compound	case	functional	remark	result
bare Cu(111)	Cl atom (bonded to 3 Cu of the surface; one of 2 alike) of reacted InCl3 (split into ClIn (on Cu) and 2 × Cl (on Cu)), coverage 1.14 per nm²	RPBE ΔSCF on r²SCAN+rVV10 geometries	not checked against measurements; other products may be lower	Cl 2p3/2 binding energy shift relative to Cl bonded to In in gas-phase InCl₃ (work function of the adsorbate-free surface added) -2.89 eV
bare Al(111) surface	Cl atom (bonded to Al of the surface) of adsorbed atomic Cl, adsorption density 0.91 nm⁻²	PBEsol ΔSCF on r²SCAN+rVV10 geometries	not checked against measurements	Cl 2p3/2 binding energy shift relative to Cl bonded to H in gas-phase HCl (work function of the adsorbate-free surface added) -5.09 eV
pristine (010) facet of Pnma NiSi (smallest lattice constant b)	Cl atom (in Cl4W; bonded to W; one of 2 alike) of reacted WCl6 (split into Cl4W (on Ni and Si) and 2 × Cl (on Si)), adsorption density 0.89 nm⁻²	PBEsol ΔSCF on r²SCAN+rVV10 geometries	not checked against measurements; the thin slab distorts; the surface is metastable, as it has a lower form; other products may be lower	Cl 2p3/2 binding energy shift relative to Cl bonded to W in gas-phase WCl₆ (work function of the adsorbate-free surface added) -2.84 eV
bare Co(0001)	Cl atom (bonded to Hf, and to 2 Co of the surface; one of 2 alike) of intact adsorbed HfCl4, coverage 1.19 per nm²	PBEsol ΔSCF on r²SCAN+rVV10 geometries	not checked against measurements	Cl 2p3/2 binding energy shift relative to Cl bonded to Hf in gas-phase HfCl₄ (work function of the adsorbate-free surface added) -2.11 eV
α-Al₂O₃ (0001) (hydroxylated, bridging OH: 15.3 nm⁻²)	Cl atom (in AlCl2; bonded to Al; accepting an H bond from O; one of 2 alike) of the adsorbed product of the step O-H* + AlCl3 → O-AlCl2* + HCl, adsorption density 0.73 nm⁻²	HSE06 ΔSCF on r²SCAN+rVV10 geometries	not checked against measurements; the product may have lower forms	Cl 2p3/2 binding energy minus that of Cl bonded to Al in gaseous AlCl₃ -4.10 eV
bare Ru(0001) surface	Cl atom (in Cl3W; bonded to W, and to Ru of the surface) of the adsorbed product of the step WCl4* → WCl3* + Cl* (earlier: WCl5 dissociates at its bond to Cl), adsorption density 0.99 nm⁻²	r²SCAN ΔSCF on r²SCAN+rVV10 geometries	not checked against measurements; the product may have lower forms	Cl 2p3/2 binding energy shift relative to Cl bonded to H in gas-phase HCl (work function of the adsorbate-free surface added) -3.39 eV; Cl 2p3/2 binding-energy shift excluding final-state relaxation, relative to Cl bound to H in gaseous HCl and aligned to the vacuum level by adding the adsorbate-free work function 0.90 eV; final-state effect on the Cl 2p3/2 core-electron binding energy shift from Cl bonded to H in gaseous HCl, with energy scales aligned by adding the adsorbate-free surface's work function -4.29 eV
fluorinated monoclinic HfO₂(001) surface with 7.6 bridging F atoms per nm²	Cl atom (bonded to Mo, and to Hf of the surface) of intact adsorbed MoO2Cl2, adsorption density 0.95 nm⁻²	r²SCAN ΔSCF on r²SCAN+rVV10 geometries	not checked against measurements; one of several forms of this termination; the surface is metastable, as it has a lower form; partly dissociated, with a bond stretched by over 18%	Cl 2p3/2 binding energy minus that of Cl bonded to Mo in gaseous MoO₂Cl₂ -2.13 eV; Cl 2p3/2 binding-energy shift excluding final-state relaxation, relative to Cl bound to Mo in gaseous MoO₂Cl₂ -0.91 eV; core-hole screening part of the Cl 2p3/2 CLS relative to Cl bonded to Mo in an isolated MoO₂Cl₂ molecule -1.22 eV
bare Mo(110)	Cl atom (in Cl3Ta; bonded to Ta) of reacted TaCl5 (split into Cl3Ta (on Mo) and 2 × Cl (on Mo)), coverage 0.89 per nm²	PBEsol ΔSCF on r²SCAN+rVV10 geometries	not checked against measurements; other products may be lower; a charge-transfer final state, so the main line may lie higher	shift in chlorine 2p3/2 binding energy, referred to the vacuum level by adding the adsorbate-free surface's work function, from the average for nonequivalent Ta-bonded Cl atoms in TaCl₅ vapor -2.55 eV
Si₀.₅Ge₀.₅(100)(2×1) surface with one hydrogen atom bonded to each end of every dimer	Cl atom (in Cl3Hf; bonded to Hf; one of 3 alike) of the adsorbed product of the step Si-H* + HfCl4 → Si-HfCl3* + HCl, adsorption density 0.82 nm⁻²	HSE06 ΔSCF on r²SCAN+rVV10 geometries	not checked against measurements; one random arrangement of the alloy; the product may have lower forms	Cl 2p3/2 binding energy minus that of Cl bonded to Hf in gaseous HfCl₄ -1.79 eV
clean (100) surface of MgO	Cl atom (bonded to Si, and to Mg of the surface; Cl-Si 2.13 Å, Cl-surface Mg 2.74 Å) of intact adsorbed Si2Cl6, adsorption density 0.71 nm⁻²	PBEsol ΔSCF on r²SCAN+rVV10 geometries	not checked against measurements; a bond of the surface opens	Cl 2p3/2 binding energy minus that of Cl bonded to Si in gaseous Si₂Cl₆ -2.38 eV
bare Ir(111)	Cl atom (in CH3Cl2Si; bonded to Si, and to Ir of the surface) of reacted SiMeCl3 (split into CH3Cl2Si (on Ir) and Cl (on Ir)), coverage 0.98 per nm²	r²SCAN ΔSCF on r²SCAN+rVV10 geometries	not checked against measurements; other products may be lower	core-level Cl 2p3/2 binding-energy shift (relative to Cl bonded to Si in gaseous SiMeCl3, after adding the adsorbate-free surface's work function) -1.91 eV; initial-state part of the Cl 2p3/2 shift (relative to Cl bonded to Si in gaseous SiMeCl3, after adding the adsorbate-free surface's work function) 1.06 eV; final-state (screening) part of the Cl 2p3/2 shift (relative to Cl bonded to Si in gaseous SiMeCl3, after adding the adsorbate-free surface's work function) -2.97 eV
bare bixbyite In2O3(111)	Cl atom (in Cl3Hf; bonded to Hf; Cl-Hf 2.37 Å) of the adsorbed product of the step HfCl4 → HfCl3* + Cl*, coverage 0.56 per nm²	r²SCAN ΔSCF on r²SCAN+rVV10 geometries	not checked against measurements; the product may have lower forms	Cl 2p3/2 binding energy minus that of Cl bonded to Hf in gaseous HfCl₄ -3.07 eV; Cl 2p3/2 binding-energy shift excluding final-state relaxation, relative to Cl bound to Hf in gaseous HfCl₄ -2.01 eV; core-hole screening part of the Cl 2p3/2 CLS relative to Cl bonded to Hf in an isolated HfCl₄ molecule -1.06 eV